Formula  Symmetry  Theory  Remark  Polycrystalline longitudinal sound velocity [km/s]  Transverse elastic wave velocity in the polycrystal [km/s]  θD^el [K]
Ti2MoWGe4Si4  #21  hybrid DFT (HSE06)  -  6.547  3.974  536.5
Li2AgAsSe2S2  #42  DFT (r2SCAN)  -  3.705  1.809  214.2
ZrRhAs  #216  GAM  -  5.048  2.591  323.7
Co8N  #225  MACE-MPA-0 (machine-learned potential)  -  6.045  3.376  513.6
Lu5Sc3C6  #1  DFT-PBEsol  -  4.526  2.488  339.5
FeCo2Pt  #119  DFT-PBEsol  -  5.374  2.846  414.4
BaSrCaRuO6  #216  DFT (r2SCAN)  not the ground state  5.655  2.590  359.3
Ga3SiCPN2  Pm  DFT (r2SCAN)  -  7.672  4.498  632.5
MgLuScB6  #187  DFT-PBEsol  -  8.500  5.518  833.9
RaPo  #225  PET-MAD-S 1.6 (machine-learned potential)  -  2.664  1.607  143.8
Al2InSi3C3N3  #157  DFT-PBEsol  -  9.436  5.568  824.1
Al3Ga3NP3As2  #6  PET-MAD-S 1.6 (machine-learned potential)  -  6.218  3.606  444.2